First-principles data

Formula & Space group & Theory & Remark & Result & experiment \\
\hline
Ba3CaTi4O12 & P4mm & r²SCAN & - & density 5.47 g cm⁻³; atomization energy per atom 6.45 eV atom⁻¹ & - \\
AgSr2BiS4 & Cmmm & r²SCAN & without LO-TO splitting & maximum zone-center phonon frequency (no LO-TO splitting) 275 1/cm & - \\
tetragonal CaIn$_{5}$Sn$_{2}$ & P4/mmm, tetragonal & r²SCAN & - & magnetic moment per atom 0.00 Bohr magnetons per atom & - \\
monoclinic VSbO$_{4}$ (vanadium antimonate) & C2/c, monoclinic & r2SCAN+rVV10 & - & calculated minimum vertical gap between the valence and conduction bands 2.06 eV & - \\
hexagonal NaCa$_{2}$Cu$_{3}$Sb$_{3}$ & P$\bar{6}$m2, hexagonal & r²SCAN & - & ΔE$_{f}$ -0.60 eV atom⁻¹ & - \\
SrHBr & P4/nmm & rev-vdW-DF2 & - & density 4.37 g cm⁻³; decomposition energy (negative if stable) -52 meV atom⁻¹ & density 4.24 g/cm³ (PbFCl type) \\
orthorhombic ScI$_{2}$Cl & Immm, orthorhombic & r2SCAN+rVV10 & - & calculated band gap E$_{g}$ 2.10 eV & - \\
cubic Li$_{7}$Tl & Fm$\bar{3}$m, cubic & r²SCAN & - & volume per atom 19.3 Å³ per atom & - \\